| Formula | Space group | Case | Functional | net spin moment [Bohr magnetons per atom] |
|---|---|---|---|---|
| GdCr2Si2 | I4/mmm | - | mBEEF | 2.58 |
| TiTa2Te4 | #12 | - | PBEsol+SOC | 0.13 |
| USbS | P4/nmm | - | r2SCAN | 0.92 |
| EuIr2Si2 | #139 | (100) facet, 6.1 Å slab | PBEsol | 1.33 |
| VMnRuCo | #216 | - | PBEsol+SOC | 1.19 |
| Nb2CrFe3 | #194 | (10-10) facet, 8.3 Å slab | PBEsol | 0.55 |
| Fe2PtNi | R-3m | (11-20) surface, 6.5 Å film | HSE06 | 1.94 |
| RhCo | #164 | (11-20) facet, 7.8 Å slab | r2SCAN | 1.27 |